Computed values

formula & space group & theory & result \\
\hline
monoclinic CsNaAgF$_6$ & C2 & HSE06 & max abs(m) in Ag atomic spheres 0.38 μ_B; max abs(m) in F atomic spheres 0.24 μ_B \\
trigonal AcNiTcO$_6$ & P312 & HSE06 & max abs(m) in Ni atomic spheres 1.68 μ_B \\